The Sn_Sc defect in tetragonal ordered Sc0.25In0.25Al0.5N (space group I-4, #82) (1 in every 4 substituted) was studied in PBEsol, where its lattice constant a equals 4.693 Å, its lattice constant c equals 9.146 Å, its mean distance from the doped site to its 4 nearest neighbours equals 2.134 Å and its change in volume per atom equals 1.184 %.

Within PBE, CsAuBr3 perovskite (space group I4/mmm) is found to have a lattice constant a of 7.935 Å and a lattice constant c of 11.81 Å. Experimentally, CsAuBr3 (I4/mmm) has a = 7.759, c = 11.308 Å (tetragonal distorted perovskite, powder X-ray diffraction).

Al substituting for Ge in Ge3Si3N8 (space group P31c) (1 in 6) was studied in r2SCAN, where its lattice constant a equals 7.981 Å, its lattice constant c equals 5.765 Å, its mean distance from the doped site to its 4 nearest neighbours equals 1.845 Å and its change in volume per atom equals 0.262 %.

The O_N defect (next to 3 Al and 1 In) in trigonal Al2GaIn3N6 (space group P3m1, #156) (1 in every 18 substituted) was studied in PBE, where its lattice constant a equals 3.367 Å, its lattice constant c equals 16.64 Å, its mean distance from the doped site to its 4 nearest neighbours equals 2.158 Å and its change in volume per atom equals 1.043 %.